1. orthorhombic MnNiGe in Pnma, (210) surface, ending in Ge over Mn: DFT (r2SCAN) Mn magnetic moment (topmost sites, within atomic spheres) 3.80 μB
2. Co3 Ir1 Zr2(01-12) surface in R-3m, half a plane of Co termination above Zr: DFT (r2SCAN) Co magnetic moment (topmost sites, within atomic spheres) 1.81 μB
3. Cd2 Hg1 Te3(010) surface in Cc, HgCdTe2 termination above Cd2Te2, from the bulk band edges: r2SCAN+rVV10 electron affinity 4.79 eV
4. Bi2 O1 Se2 in P4/nmm: r2SCAN+rVV10 electron affinity of the monolayer 4.14 eV, vertical distance between the top and bottom atoms of a layer 11.82 Å, single-layer strain on separation from the parent crystal -0.5 %, interlayer d-spacing of the bulk 14.62 Å, min. interlayer contact length 3.46 Å
5. wurtz-kesterite Li2CoSnS4(011) surface, 0.5 Li (out of LiS) termination above S, from the bulk band edges: DFT (r2SCAN) electron affinity 4.17 eV
6. hexagonal cadmium telluride, antimony on the tellurium site (Sb_Te), in the growth that favours it most: r2SCAN+rVV10 with HSE06 band edges (remark: further charges may be stable) formation energy with the Fermi level at midgap 0.61 eV
7. Au1 Cu1 S3 Se1(001) surface in P2_1/m, S termination above Cu, from the bulk band edges: hybrid DFT (HSE06) electron affinity 4.64 eV
8. strontium dialuminate in C2/c, strontium vacancy defect (Vac_Sr): r2SCAN with HSE06 band edges (remark: further charges may be stable) free-to-bound emission linewidth at 300 K (electron capture in charge state -1) 0.73 eV
9. B2 Be1 Na2 O5 in C2/c, hydrogen at an interstitial site (H_i): r2SCAN with HSE06 band edges transition level ε(-/+) measured from the VBM 4.03 eV, transition level ε(-/+) measured down from the CBM 2.73 eV
10. calcium metavanadate in C2/m, vanadium-on-calcium antisite defect, in the growth that favours it most: r2SCAN with HSE06 band edges formation energy E_f of the defect with charge +3 for a Fermi level at the top of the valence band -5.83 eV, formation energy E_f of the defect with charge +2 for a Fermi level at the top of the valence band -4.53 eV, formation energy E_f of the defect with charge +1 for a Fermi level at the top of the valence band -2.42 eV, formation energy E_f of the defect with charge 0 for a Fermi level at the top of the valence band 0.74 eV, formation energy E_f of the defect with charge -1 for a Fermi level at the top of the valence band 4.48 eV
11. LaAuIn in P-62m, neutral Au vacancy, site 2d at 1/3 2/3 0.5, Au-rich: DFT (r2SCAN) energy of formation 1.98 eV
12. Gd1 O24 Y15(110) surface in C2, YO3 termination above 2 Y, from the bulk band edges: DFT (r2SCAN) electron affinity 0.54 eV
13. Ca5 O6 Zn1 in C2/m, oxygen vacancy defect (Vac_O), site 8j at 0.24 0.34 0.75: r2SCAN with HSE06 band edges (remark: further charges may be stable) full width at half maximum of the emission band at 300 K for hole capture at charge +1 0.61 eV
14. indium(III) telluride in I4_1md, self-localized hole: r2SCAN+rVV10 (remark: no self-trapped carrier was found) E_trap 0.00 eV
15. zinc blende gallium arsenide, migration of the vanadium interstitial, +2 charge state, unpaired electrons: 3: hybrid DFT (HSE06) migration barrier for 3D percolation 1.50 eV
16. C6H7BrN2O3Pb(001) surface in P2_1/c, H termination above 2 H (out of H2N), N (out of H2N), C and C: r2SCAN+rVV10 cleavage energy 29.3 meV/Å^2, direction-averaged surface stress (tensile positive) 0.1 N/m